| Compound | Symmetry | Method | Permittivity at 633 nm (ε1) | Permittivity at 633 nm (ε2) |
|---|---|---|---|---|
| TiVMn2 | P4/mmm | r²SCAN | 2.3 | 19 |
| Nb$_3$Mg$_5$N$_8$ | #166 | r²SCAN | 8.1 | 2.1 |